Formula  Symmetry  Theory  Remark  Result
LuBiWO6  Cc  HSE06  -  formation enthalpy -2.34 eV/atom
CaSiB3  I4_1/amd  r2SCAN  -  K_0 121 GPa
ThMnCuGe2  P4_2/mmc  r2SCAN  -  mass density 9.05 g/cm³; cohesion energy 4.71 eV/atom; DOS(E_F) 0.293 per eV per atom
CNCl  P-3m1  r²SCAN+D4  -  formation enthalpy 0.35 eV/atom
MnFe2Co2  Cmcm  PBE  -  mass density 8.77 g/cm³; formation energy ΔE_cp relative to the most competing phases 74 meV atom⁻¹; cohesion energy 4.73 eV/atom; DOS(E_F) 0.89 per eV per atom
TlFe2S2  Cmcm  r2SCAN  the magnetic order is undecided  net magnetic moment μ 0.00 Bohr magnetons per atom
MgReH9  P-6  HSE06  -  computed electronic band gap 5.90 eV
NiTcO3  R32  r²SCAN+rVV10  -  computed electronic band gap 1.57 eV
PbB2S4  Cc  PBE  -  mass density 3.97 g/cm³; formation energy ΔE_cp relative to the most competing phases 13 meV atom⁻¹; cohesion energy 4.42 eV/atom
double perovskite Sr2MgOsO6  -  r2SCAN  -  atomic volume 12.2 Å³ per atom
InBr  Fm-3m  PBE  -  net magnetic moment μ 0.00 Bohr magnetons per atom
NaTa3O8  Ibam  GW (G₀W₀@r²SCAN)  -  computed electronic band gap 4.52 eV